Computed values

- 3C-gallium monophosphide, Zr_Ga center, spin-polarized, total moment 1 μB at charge state 0 and 2 μB at charge state -1: HISS (remark: such barriers missed their lab check, and real ones can be far lower) electron capture barrier E_b (classical, CCD, initial charge state q = 0) 0.14 eV, electron capture barrier from Marcus theory (initial charge state 0) 0.13 eV
- anatase titanium(IV) oxide, Vac_Ti center, overall spin moment 2 μB when the defect charge is 0, 1 μB when it is -1, metastable arrangement when it is -1: HISS (remark: one charge is never the lowest (negative U); the host also self-traps holes; such barriers missed their lab check, and real ones can be far lower) classical hole capture barrier at charge -1 from the configuration coordinate diagram 0.14 eV, activation barrier for capture of a hole at charge -1, Marcus model 0.06 eV
- cuprite red copper oxide, H_i center, overall spin moment 1 μB when the defect charge is 0, 0 μB when it is -1, metastable arrangement when it is 0: HISS (remark: one vibration describes it poorly; from an extrapolated curve; such barriers missed their lab check, and real ones can be far lower) classical hole capture barrier at charge -1 from the configuration coordinate diagram 2.03 eV
- A-type lanthanum sesquioxide, C_La center, spin-polarized, total moment 2 μB at charge state -3 and 1 μB at charge state -4: HSE06 (remark: the same atoms are lower as another defect; such barriers missed their lab check, and real ones can be far lower) electron capture barrier E_b (classical, CCD, initial charge state q = -3) 0.00 eV, electron capture barrier from Marcus theory (initial charge state -3) 0.00 eV
- ordered Hf0.5Zr0.5O2 (space group Pc, monoclinic), La_Hf center, spin-polarized, total moment 1 μB at charge state 0 and 0 μB at charge state -1: r2SCAN (remark: the same atoms are lower as another defect; such barriers missed their lab check, and real ones can be far lower) electron capture barrier E_b (classical, CCD, initial charge state q = 0) 1.48 eV
- beta-trisilicon tetranitride, C_Si center, spin-polarized, total moment 1 μB at charge state -1 and 0 μB at charge state -2: HSE06 (remark: one charge is never the lowest (negative U); such barriers missed their lab check, and real ones can be far lower) electron capture barrier E_b (classical, CCD, initial charge state q = -1) 0.00 eV, electron capture barrier from Marcus theory (initial charge state -1) 0.01 eV, activation barrier for capture of a hole at charge -2, Marcus model 0.82 eV
- beta-gallium sesquioxide, Au_Ga center, Ga sublattice position coordinated by 6 O atoms, mean separation 2.00 Å, total spin magnetization 1 μB (charge state +1), 0 μB (charge state 0): r2SCAN (remark: such barriers missed their lab check, and real ones can be far lower) electron capture barrier E_b (classical, CCD, initial charge state q = +1) 0.06 eV, electron capture barrier from Marcus theory (initial charge state +1) 0.09 eV
- diamond cubic elemental silicon, Te_Si–Pt_Si center, spin-polarized, total moment 0 μB at charge state +2 and 1 μB at charge state +1: DD-r²SCAN (remark: from an extrapolated curve; such barriers missed their lab check, and real ones can be far lower) electron capture barrier E_b (classical, CCD, initial charge state q = +2) 1.29 eV
- α-aluminum(III) oxide (space group R-3c, rhombohedral), N_O center, spin-polarized, total moment 1 μB at charge state 0 and 0 μB at charge state -1: HISS (remark: such barriers missed their lab check, and real ones can be far lower) classical hole capture barrier at charge -1 from the configuration coordinate diagram 0.70 eV, activation barrier for capture of a hole at charge -1, Marcus model 0.63 eV
- BN (space group F-43m), interstitial B, net spin 0 μB at charge +3 and 1 μB at charge +2: r2SCAN (remark: one charge is never the lowest (negative U); one vibration describes it poorly; from an extrapolated curve; such barriers missed their lab check, and real ones can be far lower) electron capture barrier E_b (classical, CCD, initial charge state q = +3) 0.00 eV, electron capture barrier from Marcus theory (initial charge state +3) 0.01 eV, activation barrier for capture of a hole at charge +2, Marcus model 0.00 eV
- tetragonal strontium titanium trioxide (space group I4/mcm, tetragonal), Pt_Ti center, spin-polarized, total moment 1 μB at charge state +1 and 0 μB at charge state 0: HISS (remark: depends on the cell's size; may include a distortion of the host itself; such barriers missed their lab check, and real ones can be far lower) electron capture barrier E_b (classical, CCD, initial charge state q = +1) 1.50 eV, electron capture barrier from Marcus theory (initial charge state +1) 1.50 eV, classical hole capture barrier at charge 0 from the configuration coordinate diagram 0.00 eV, activation barrier for capture of a hole at charge 0, Marcus model 0.00 eV
- InGaZnO4 (space group P2/m), Al on Ga's site next to interstitial O, with its cations ordered, net spin 1 μB at charge -1 and 0 μB at charge -2, in a metastable form at charge -2: HSE06 (remark: one charge is never the lowest (negative U); the pair isn't bound at some charges; one vibration describes it poorly; such barriers missed their lab check, and real ones can be far lower) electron capture barrier E_b (classical, CCD, initial charge state q = -1) 0.26 eV, electron capture barrier from Marcus theory (initial charge state -1) 0.15 eV, activation barrier for capture of a hole at charge -2, Marcus model 0.10 eV
- α-germanium, N_Ge–Al_Ge center, spin-polarized, total moment 0 μB at charge state 0 and 1 μB at charge state -1: DD-r²SCAN (remark: one charge is never the lowest (negative U); such barriers missed their lab check, and real ones can be far lower) classical hole capture barrier at charge -1 from the configuration coordinate diagram 0.00 eV
- 4H-SiC (space group P63mc), Ge on Si's site next to interstitial H, on the quasi-cubic site of Si, net spin 0 μB at charge +1 and 1 μB at charge 0, in a metastable form at charge +1: HSE06 (remark: one charge is never the lowest (negative U); one vibration describes it poorly; such barriers missed their lab check, and real ones can be far lower) classical hole capture barrier at charge 0 from the configuration coordinate diagram 0.03 eV
- α-quartz silicon(IV) oxide, Vac_O–Mg_Si center, overall spin moment 0 μB when the defect charge is 0, 1 μB when it is -1, metastable arrangement when it is -1: r2SCAN (remark: one vibration describes it poorly; from an extrapolated curve; such barriers missed their lab check, and real ones can be far lower) electron capture barrier E_b (classical, CCD, initial charge state q = 0) 0.27 eV, electron capture barrier from Marcus theory (initial charge state 0) 0.08 eV
- tetragonal germanium(IV) oxide, Vac_O center, spin-polarized, total moment 0 μB at charge state +2 and 1 μB at charge state +1: HISS (remark: one charge is never the lowest (negative U); such barriers missed their lab check, and real ones can be far lower) classical hole capture barrier at charge +1 from the configuration coordinate diagram 0.83 eV
- MgO (space group Fm-3m), Re on Mg's site, net spin 2 μB at charge +1 and 1 μB at charge 0: HSE06 (remark: the carrier changes its orbital on the way; from an extrapolated curve; such barriers missed their lab check, and real ones can be far lower) electron capture barrier E_b (classical, CCD, initial charge state q = +1) 0.10 eV, classical hole capture barrier at charge 0 from the configuration coordinate diagram 2.35 eV
- zinc-blende gallium monoarsenide (space group F-43m, cubic), Mo_i center, spin-polarized, total moment 1 μB at charge state +1 and 0 μB at charge state 0: HSE06 (remark: from an extrapolated curve; such barriers missed their lab check, and real ones can be far lower) classical hole capture barrier at charge 0 from the configuration coordinate diagram 0.93 eV
- 2H-aluminium nitride, O_i center, overall spin moment 1 μB when the defect charge is -1, 0 μB when it is -2, metastable arrangement when it is -2: r2SCAN (remark: one charge is never the lowest (negative U); one vibration describes it poorly; such barriers missed their lab check, and real ones can be far lower) electron capture barrier E_b (classical, CCD, initial charge state q = -1) 0.07 eV, electron capture barrier from Marcus theory (initial charge state -1) 0.09 eV, classical hole capture barrier at charge -2 from the configuration coordinate diagram 1.00 eV, activation barrier for capture of a hole at charge -2, Marcus model 0.16 eV
- monoclinic hafnium(IV) oxide (space group P2_1/c, monoclinic), H_i–Ba_Hf center, spin-polarized, total moment 0 μB at charge state +1 and 1 μB at charge state 0: DD-r²SCAN (remark: one charge is never the lowest (negative U); from an extrapolated curve; such barriers missed their lab check, and real ones can be far lower) electron capture barrier E_b (classical, CCD, initial charge state q = +1) 0.04 eV, electron capture barrier from Marcus theory (initial charge state +1) 0.14 eV
- ZrSiO4 (space group I41/amd), vacancy of Zr, net spin 0 μB at charge -2 and 1 μB at charge -3: HISS (remark: a lower electronic state was found; one charge is never the lowest (negative U); the carrier changes its orbital on the way; one vibration describes it poorly; from an extrapolated curve; such barriers missed their lab check, and real ones can be far lower) electron capture barrier E_b (classical, CCD, initial charge state q = -2) 0.04 eV
- cubic Y2O3 (space group Ia-3), interstitial O, net spin 1 μB at charge +1 and 0 μB at charge 0: HSE06 (remark: the host also self-traps holes; from an extrapolated curve; such barriers missed their lab check, and real ones can be far lower) classical hole capture barrier at charge 0 from the configuration coordinate diagram 0.07 eV, activation barrier for capture of a hole at charge 0, Marcus model 0.07 eV
- alpha-calcium difluoride, H_i center, spin-polarized, total moment 0 μB at charge state +1 and 1 μB at charge state 0: HSE06 (remark: one charge is never the lowest (negative U); one vibration describes it poorly; such barriers missed their lab check, and real ones can be far lower) classical hole capture barrier at charge 0 from the configuration coordinate diagram 0.04 eV
- zinc oxide, Tc substituting for Zn, net spin 3 μB at charge +2 and 4 μB at charge +1, in a metastable form at charge +2: HISS (remark: the carrier changes its orbital on the way; from an extrapolated curve; such barriers missed their lab check, and real ones can be far lower) classical hole capture barrier at charge +1 from the configuration coordinate diagram 0.13 eV